| crystal | symmetry | theory | real part of the dielectric function at 633 nm | ε2 at 633 nm |
|---|---|---|---|---|
| Y2NiPtSi4 | Amm2 | r2SCAN meta-GGA | 0.84 | 16 |
| La3Ga8Al3 | Immm | r2SCAN meta-GGA | -9.2 | 28 |